r2SCAN predicts that FeAl5Cd [Ama2] has an atomic volume of 15.6 Å³ per atom.
optB88-vdW gives RuIrS4 [P21/c] a theoretical bandgap of 0.00 eV.